Simulation summary

GGA-PBEsol gives the band of the bend of OH bonded to Si (mixed with the Si-O stretch of OH bonded to Si; motion of the slab's own bonds; the 4th highest in wavenumber of 6 such; one mode per cell) at the reacting site before the step Si-O-H* + HfCl4 → Si-O-HfCl3* + HCl (earlier: SiCl4 binds at O-H and loses Cl as HCl, then H2O replaces the grafted group's Cl with OH, releasing HCl (three times)) on Q³ α-cristobalite SiO₂(101) surface (4.9 SiOH nm⁻²) (cell area 1.6 nm²) (remark: not checked against measurements) an infrared intensity (per cell, field normal to the surface) of 0.3 km/mol.